{"formula": "aqueous reaction CH3COOH + In(OH)2(AsH2)(H2O) → In(OH)2(OC(O)(CH3))(H2O) + AsH3", "case": "non-ionized species at 1 mol·L⁻¹ in pure water, solvent not modeled explicitly", "xc": "ωB97M-V/C-PCM//B3LYP-D4", "remark": "checked against only a few measurements", "G(products) − G(reactants) at 25 °C [kJ mol⁻¹]": 17.7}
{"formula": "the aqueous reaction HBr + Al(OH)2(OAl(OH)2(H2O))(H2O) → AlBr(OH)2(H2O) + Al(OH)3(H2O)", "case": "undissociated molecules at 1 mol/L in pure water, no explicit solvent", "xc": "LC-ωPBE-D3(BJ)/SMD//B3LYP-D4", "remark": "checked against only a few measurements", "G(products) − G(reactants) at 25 °C [kJ mol⁻¹]": 1.2}
{"formula": "transformation of H₂O₂ plus GeCl(OH)₂(OGeH₃) into GeCl(OH)₂(OOH) plus GeH₃(OH) under aqueous conditions", "case": "non-ionized species at 1 mol·L⁻¹ in pure water, solvent not modeled explicitly", "xc": "r2SCAN-D4/SMD//B3LYP-D4", "remark": "checked against only a few measurements", "G(products) − G(reactants) at 25 °C [kJ mol⁻¹]": 17.6}
{"formula": "the aqueous reaction H2O + Si(OH)3(SiH2OH) → SiH3(OH) + Si(OH)4", "case": "undissociated molecules at 1 mol/L in pure water, no explicit solvent", "xc": "ωB97M-V/SMD//B3LYP-D4", "remark": "checked against only a few measurements", "G(products) − G(reactants) at 25 °C [kJ mol⁻¹]": -138.9, "ΔE_rxn (electronic) [kJ mol⁻¹]": -123.9}
{"formula": "reaction HF + Si(OH)₃(OSi(OH)₃) → SiF(OH)₃ + Si(OH)₄ in aqueous solution", "case": "non-ionized species at 1 mol·L⁻¹ in pure water, solvent not modeled explicitly", "xc": "ωB97M-V/SMD//B3LYP-D4", "remark": "checked against only a few measurements; the continuum hydrates HF too weakly", "G(products) − G(reactants) at 25 °C [kJ mol⁻¹]": -34.1, "ΔE_rxn (electronic) [kJ mol⁻¹]": -21.6}
{"formula": "transformation of HF plus SiF₃(OSiH₃) into SiF₄ plus SiH₃(OH) under aqueous conditions", "case": "non-ionized species at 1 mol·L⁻¹ in pure water, solvent not modeled explicitly", "xc": "LC-ωPBE-D3(BJ)/SMD//B3LYP-D4", "remark": "checked against only a few measurements; the continuum hydrates HF too weakly", "G(products) − G(reactants) at 25 °C [kJ mol⁻¹]": -5.9}
{"formula": "reaction HCl + Ti(OH)₃(OTiF(OH)₂) → TiFCl(OH)₂ + Ti(OH)₄ in aqueous solution", "case": "non-ionized species at 1 mol·L⁻¹ in pure water, solvent not modeled explicitly", "xc": "r2SCAN-D4/SMD//B3LYP-D4", "remark": "checked against only a few measurements", "G(products) − G(reactants) at 25 °C [kJ mol⁻¹]": -16.9}
{"formula": "the aqueous reaction H2O + Si(OSiH3)3(NHSiH3) → SiH3(NH2) + Si(OH)(OSiH3)3", "case": "undissociated molecules at 1 mol/L in pure water, no explicit solvent", "xc": "DLPNO-CCSD(T)/CBS//B3LYP-D4 plus ωB97M-V/SMD solvation", "remark": "checked against only a few measurements", "G(products) − G(reactants) at 25 °C [kJ mol⁻¹]": -34.4}
{"formula": "reaction in water from reactants SiF(SiH₃)₃ and H₃PO₄ to products HF and Si(SiH₃)₃(OP(O)(OH)₂)", "case": "non-ionized species at 1 mol·L⁻¹ in pure water, solvent not modeled explicitly", "xc": "ωB97M-V/C-PCM//B3LYP-D4", "remark": "checked against only a few measurements", "G(products) − G(reactants) at 25 °C [kJ mol⁻¹]": 30.9}
{"formula": "transformation of CH₃C(O)OOH plus SiH(GeH₃)₂(SiH₃) into CH₃COOH plus SiH(GeH₃)₂(OSiH₃) under aqueous conditions", "case": "non-ionized species at 1 mol·L⁻¹ in pure water, solvent not modeled explicitly", "xc": "ωB97M-V/C-PCM//B3LYP-D4", "remark": "checked against only a few measurements", "G(products) − G(reactants) at 25 °C [kJ mol⁻¹]": -484.5}
{"formula": "transformation of H₂O plus Si(SiH₃)(OSiH₃)₃ into Si(OH)(OSiH₃)₃ plus SiH₄ under aqueous conditions", "case": "non-ionized species at 1 mol·L⁻¹ in pure water, solvent not modeled explicitly", "xc": "PBE0-D3(BJ)/SMD//B3LYP-D4", "remark": "checked against only a few measurements", "G(products) − G(reactants) at 25 °C [kJ mol⁻¹]": -105.1}
{"formula": "transformation of SiF(GeH₃)₃ plus H₂O₂ into SiF(GeH₃)₂(OGeH₃) plus H₂O under aqueous conditions", "case": "non-ionized species at 1 mol·L⁻¹ in pure water, solvent not modeled explicitly", "xc": "ωB97M-V/SMD//B3LYP-D4", "remark": "checked against only a few measurements", "G(products) − G(reactants) at 25 °C [kJ mol⁻¹]": -448.8, "ΔE_rxn (electronic) [kJ mol⁻¹]": -463.4}
{"formula": "the aqueous reaction Si(CH3)3(OSiF3) + HF → Si(OH)(CH3)3 + SiF4", "case": "undissociated molecules at 1 mol/L in pure water, no explicit solvent", "xc": "ωB97M-V/C-PCM//B3LYP-D4", "remark": "checked against only a few measurements", "G(products) − G(reactants) at 25 °C [kJ mol⁻¹]": 2.8}
{"formula": "transformation of SiF₂(NH₂)₂ plus H₂O into NH₃ plus SiF₂(OH)(NH₂) under aqueous conditions", "case": "non-ionized species at 1 mol·L⁻¹ in pure water, solvent not modeled explicitly", "xc": "r2SCAN-D4/SMD//B3LYP-D4", "remark": "checked against only a few measurements", "G(products) − G(reactants) at 25 °C [kJ mol⁻¹]": -40.7}
{"formula": "reaction H₂O + Sn(OH)₃(OIn(OH)₂(H₂O)) → In(OH)₃(H₂O) + Sn(OH)₄ in aqueous solution", "case": "non-ionized species at 1 mol·L⁻¹ in pure water, solvent not modeled explicitly", "xc": "PBE0-D3(BJ)/SMD//B3LYP-D4", "remark": "checked against only a few measurements", "G(products) − G(reactants) at 25 °C [kJ mol⁻¹]": 1.1}
{"formula": "the aqueous reaction H2O + Ge(OH)2(GeH3)2 → GeH4 + Ge(OH)3(GeH3)", "case": "undissociated molecules at 1 mol/L in pure water, no explicit solvent", "xc": "r2SCAN-D4/SMD//B3LYP-D4", "remark": "checked against only a few measurements", "G(products) − G(reactants) at 25 °C [kJ mol⁻¹]": -27.3}
{"formula": "the aqueous reaction Si(CH3)3(OSiH3) + HF → SiF(CH3)3 + SiH3(OH)", "case": "undissociated molecules at 1 mol/L in pure water, no explicit solvent", "xc": "ωB97M-V/C-PCM//B3LYP-D4", "remark": "checked against only a few measurements", "G(products) − G(reactants) at 25 °C [kJ mol⁻¹]": -33.4}
{"formula": "aqueous reaction H2O + Si(OH)3(OSi(OH)(OSi(OH)3)2) → Si(OH)4 + Si(OH)3(OSi(OH)2(OSi(OH)3))", "case": "non-ionized species at 1 mol·L⁻¹ in pure water, solvent not modeled explicitly", "xc": "DLPNO-CCSD(T)/CBS//B3LYP-D4 plus ωB97M-V/SMD solvation", "remark": "checked against only a few measurements", "G(products) − G(reactants) at 25 °C [kJ mol⁻¹]": 18.1}
{"formula": "the aqueous reaction H3PO4 + Si(OH)3(OHf(OH)3) → Si(OH)3(OP(O)(OH)2) + Hf(OH)4", "case": "undissociated molecules at 1 mol/L in pure water, no explicit solvent", "xc": "PBE0-D3(BJ)/SMD//B3LYP-D4", "remark": "checked against only a few measurements", "G(products) − G(reactants) at 25 °C [kJ mol⁻¹]": 22.4}
{"formula": "the aqueous reaction HF + GeH2(OH)(GeH3) → H2O + GeH2F(GeH3)", "case": "undissociated molecules at 1 mol/L in pure water, no explicit solvent", "xc": "ωB97M-V/SMD//B3LYP-D4", "remark": "checked against only a few measurements; the continuum hydrates HF too weakly", "G(products) − G(reactants) at 25 °C [kJ mol⁻¹]": -34.3, "ΔE_rxn (electronic) [kJ mol⁻¹]": -41.4}
{"formula": "transformation of SiF₂(OSiH₃)₂ plus NH₂OH into SiF₂(ONH₂)(OSiH₃) plus SiH₃(OH) under aqueous conditions", "case": "non-ionized species at 1 mol·L⁻¹ in pure water, solvent not modeled explicitly", "xc": "r2SCAN-D4/SMD//B3LYP-D4", "remark": "checked against only a few measurements", "G(products) − G(reactants) at 25 °C [kJ mol⁻¹]": 20.4}
{"formula": "aqueous reaction between H₂O and the [Si(O)(OH)₂(OSiH₃)]⁻ anion yielding SiH₃(OH) and [Si(O)(OH)₃]⁻", "case": "non-ionized species at 1 mol·L⁻¹ in pure water, solvent not modeled explicitly", "xc": "PBE0-D3(BJ)/SMD//B3LYP-D4", "remark": "checked against only a few measurements", "G(products) − G(reactants) at 25 °C [kJ mol⁻¹]": 6.9}
{"formula": "transformation of SiF(SiH₃)₃ plus H₂O₂ into SiF(SiH₃)₂(OSiH₃) plus H₂O under aqueous conditions", "case": "non-ionized species at 1 mol·L⁻¹ in pure water, solvent not modeled explicitly", "xc": "ωB97M-V/SMD//B3LYP-D4", "remark": "checked against only a few measurements", "G(products) − G(reactants) at 25 °C [kJ mol⁻¹]": -517.8, "ΔE_rxn (electronic) [kJ mol⁻¹]": -533.5}
{"formula": "reaction HF + Hf(OH)₃(OHf(OH)₃) → HfF(OH)₃ + Hf(OH)₄ in aqueous solution", "case": "non-ionized species at 1 mol·L⁻¹ in pure water, solvent not modeled explicitly", "xc": "ωB97M-V/SMD//B3LYP-D4", "remark": "checked against only a few measurements; the continuum hydrates HF too weakly", "G(products) − G(reactants) at 25 °C [kJ mol⁻¹]": -49.7, "ΔE_rxn (electronic) [kJ mol⁻¹]": -29.5}